First-principles data

CsK2TaO4 (I-42m); DFT-r2SCAN; volume per atom 22 Å³/atom
RbLuBeS3 (Cmcm); DFT-r2SCAN; hole eff. mass (a direction) 0.31 m₀; hole effective mass along the c axis 3.5 m₀; hole mass along the b-axis 8.2 m₀
Ga2Ti2O7 (P21/c); DFT-r2SCAN; EFG V_zz (Ga) -3.34 ×10²¹ V/m²; η of the EFG at Ga 0.72; absolute value of the nuclear quadrupole coupling constant of gallium 13.8 MHz; highest-frequency Ga NQR line 7.48 MHz; EFG V_zz (Ti) 4.66 ×10²¹ V/m²; η of the EFG at Ti 0.31
Na2SrAg2Sb2 (R-3m); r2SCAN+rVV10; volume per atom 26 Å³/atom
rhombohedral Ni-Ir-Sn compound NiIr₂Sn₄ (No. 166); DFT-r2SCAN; electronic DOS at the Fermi energy 0.41 per eV per atom
LaNiPdGe2 (P4/nmm); DFT-r2SCAN; volume per atom 18 Å³/atom
monoclinic Sr₂Ti₆O₁₁N₂ (No. 8); r2SCAN+SOC; VB spin splitting 3 meV; SOC-induced conduction-band spin splitting 0.00 meV
tetragonal Y-Sc-Ir compound Y₄ScIr₅ (No. 123); DFT-r2SCAN; abs. cross section per particle volume (small sphere in water, 400–700 nm) 24 μm²/μm³; abs. cross section per particle volume (small sphere in water, 700–1350 nm) 4.2 μm²/μm³
monoclinic Na₂NpO₂F₄ (No. 12); DFT-HSE06; magnitude of the largest Np magnetic moment within atomic spheres 0.81 μ_B
thiospinel CuIr2S4 (Fd-3m); DFT-r2SCAN; real part of the dielectric constant at a wavelength of 633 nm 12; dielectric loss factor ε″ at 633 nm wavelength 4.8
monoclinic AgZrSi₂O₇ (No. 5); DFT-r2SCAN; electron DOS mass m_de 7.5 m₀; effective density of states in the conduction band at 300 K 5.2e+20 per cm³; energy of the next same-spin conduction band above the lowest conduction band 3.99 eV; effective mass of holes 5.5 m₀; hole density-of-states effective mass 7.7 m₀; effective density of states for holes at T = 300 K 5.4e+20 per cm³
orthorhombic Ti₅Ge₂As₂ (No. 64); DFT-r2SCAN; ρλ along the worst axis 44.6 ×10⁻¹⁶ Ω m²
trigonal sodium calcium cerium bromide (NaCaCeBr₆) (No. 163); r2SCAN+U shifted to the HSE06 gap; long-wavelength refractive index 1.67; electronic part of the relative permittivity (ε_el) 2.77; refractive index at 589 nm 1.69; static electronic birefringence 0.021; birefringence at 589 nm 0.022; Abbe number 49
monoclinic beryllium phosphide (BeP₂) (No. 14); DFT-r2SCAN; m_e* (5° from [001]) 0.25 m₀; m_e* at 5° from the (100) plane normal 0.73 m₀; effective mass of electrons along the crystallographic b axis 2.0 m₀
monoclinic Pd-Pt-Sn compound PdPtSn₂ (No. 11); DFT-r2SCAN; imaginary dielectric function ε_2 (interband only) at 3 eV 12; imaginary dielectric function ε_2 (interband only) at 5 eV 8.1
cubic platinum copper boride (Pt₅Cu₅B₂) (No. 216); DFT-r2SCAN; volume per atom 12 Å³/atom
O3-LiCoO₂; r2SCAN+SOC; VB spin splitting 0.00 meV; valence-band spin-splitting constant 0.00 eV Å; SOC-induced conduction-band spin splitting 0.00 meV; spin-splitting parameter α of the conduction band 0.00 eV Å
rhombohedral lithium palladium scandium oxide (Li₃PdSc₃O₈) (No. 166); DFT-r2SCAN; absolute value of the nuclear quadrupole coupling constant of scandium 17.5 MHz; highest-frequency Sc NQR line 3.70 MHz
tetragonal barium ruthenium germanide (BaRu₂Ge₂) (No. 139); DFT-r2SCAN; imaginary dielectric function ε_2 (interband only) at 0.5 eV 39; imaginary dielectric function ε_2 (interband only) at 0.75 eV 24; imaginary dielectric function ε_2 (interband only) at 1 eV 15; imaginary dielectric function ε_2 (interband only) at 1.25 eV 11; imaginary dielectric function ε_2 (interband only) at 1.5 eV 14; imaginary dielectric function ε_2 (interband only) at 2 eV 12
CaMn2PuO6 (R3); DFT-HSE06; magnitude of the largest Pu magnetic moment within atomic spheres 4.05 μ_B; magnitude of the largest Mn magnetic moment within atomic spheres 3.33 μ_B
monoclinic NiV₃(PO₄)₄ (No. 6); r2SCAN+U; electron DOS mass m_de 3.2 m₀; effective density of states in the conduction band at 300 K 1.4e+20 per cm³; energy of the next same-spin conduction band above the lowest conduction band 0.37 eV; energy of the opposite-spin conduction band minimum above the CBM 1.13 eV; effective mass of holes 5.6 m₀; hole density-of-states effective mass 3.8 m₀
hexagonal rubidium yttrium telluride (RbYTe₂) (No. 194); r2SCAN shifted to the HSE06 gap+SOC; ordinary-ray index of refraction at a wavelength of 589 nm 2.81; refractive index along the c axis at 589 nm 2.57
trigonal Y-Pd-Pt-In compound Y₂PdPt₃In₂ (No. 156); DFT-r2SCAN; total DOS at the Fermi energy calculated with SOC 0.58 per eV per atom
tetragonal barium manganese arsenide (BaMn₂As₂) (No. 139); DFT-r2SCAN; magnetic moment 0.0 μB/atom
LaAg2In3 (Immm); DFT-r2SCAN; average volume of lanthanum atoms by Bader partitioning 23.8 Å3; average volume of silver atoms by Bader partitioning 23.4 Å3; average volume of indium atoms by Bader partitioning 25.3 Å3
tetragonal Na₂Sc₂Sb₂O (No. 139); DFT-r2SCAN; per-atom electron population of the occupied O(2p) states 5.0; oxygen 2p band centre (filled states only, Fermi level at zero) -4.98 eV
triclinic strontium lanthanum titanium oxide (SrLa₃Ti₄O₁₂) (No. 1); r2SCAN+U; C11 235 GPa; C12 134 GPa; C13 99.8 GPa; C22 291 GPa; C23 126 GPa; C33 278 GPa
orthorhombic HgIBr (No. 36); r2SCAN+rVV10; ΔH_f -0.4 eV per atom
tetragonal Ti-Ta-Ni-Al compound Ti₂TaNi₂Al₅ (No. 127); DFT-r2SCAN; total DOS at the Fermi energy calculated with SOC 0.65 per eV per atom; cohesion energy calculated with SO coupling 4.85 eV per atom
monoclinic C₁₀H₂₂Cl₂CuN₂ (No. 5); r2SCAN+rVV10; electron DOS mass m_de 10 m₀; effective density of states in the conduction band at 300 K 8.5e+20 per cm³; energy of the next same-spin conduction band above the lowest conduction band 3.46 eV; effective mass of holes 15 m₀; hole density-of-states effective mass 13 m₀; effective density of states for holes at T = 300 K 1.1e+21 per cm³
orthorhombic cesium rubidium uranium oxide (CsRb₂U₂O₇) (No. 63); r2SCAN+U; E above hull 56 meV atom⁻¹; mass per unit volume 6.76 g cm⁻³
cubic Sc-Co-Al compound Sc₄CoAl (No. 216); DFT-r2SCAN; compression modulus 77 GPa